DFT results

r2SCAN + transition-state theory with a kT/h prefactor predicts that a Si3≡Si• dangling bond near the Al2O3/Si(001) interface (0.9 Å into the Si from interface 1, the upper (001) face of Si against Al2O3, total charge 0, reaction: Si-H → H in one of that atom's back bonds) (remark: one path at one site in one model; the same calculation in HSE06 missed its lab check) has a log10 of the forward rate constant (s⁻¹) from the ZPE-corrected barrier at 125 °C of -7.5, a log10 of the forward rate constant (s⁻¹) from the ZPE-corrected barrier at 400 °C of 1.1, a log10 kr (s⁻¹, ZPE-corrected, T = 125 °C) of 4.6 and a log10 kr (s⁻¹, ZPE-corrected, T = 400 °C) of 8.2. LAK + Boltzmann transport with a constant mean free path predicts that orthorhombic La2Zn5Sn (Cmcm, #63) (DFT-r2SCAN optimised structure, a0 < c0 < b0) (remark: the same calculation in r2SCAN missed its lab check; the mean Hall coefficient's sign depends on the scattering that is assumed; so anisotropic that a polycrystal's value can lie far from the mean) has an ordinary Hall coefficient R0 at 295 K in a weak field parallel to a (negative for electron-like carriers) of -2.14 ×10⁻¹⁰ m³/C, a weak-field ordinary Hall coefficient at 295 K with the magnetic field along the b axis of 2.38 ×10⁻¹⁰ m³/C, a low-field ordinary Hall coeff. (295 K, B ∥ c, n-type negative) of 0.885 ×10⁻¹⁰ m³/C and a directionally averaged low-field Hall coefficient R0 at T = 295 K of 0.375 ×10⁻¹⁰ m³/C. DFT-PBEsol predicts that antipolar orthorhombic Pbca ZrO2 with cation fractions of 12.5% indium and 12.5% niobium (fully relaxed, single Zr24In4Nb4O64 SQS) (remark: not checked against measurements) has a shortest axis of the pseudocubic unit cell of 5.009 Å, an intermediate-length cell edge in the pseudocubic setting of 5.068 Å and a long-axis lattice parameter of the pseudocubic cell of 5.236 Å. harmonic transition-state theory on rev-vdW-DF2 predicts that decomposition of adsorbed Al(C2H5)Br to adsorbed AlBr and adsorbed C2H5 on Al/Sc-terminated Al3Sc(111) (remark: this method missed its lab check on barriers) has a log10(kf/s⁻¹) at 200 °C of 0.6, a log10(kf/s⁻¹) at 300 °C of 2.5, a log10(kf/s⁻¹) at 400 °C of 3.9 and a log10 of the reverse reaction rate per site in s⁻¹ at unit coverages and 300 °C of 6.0.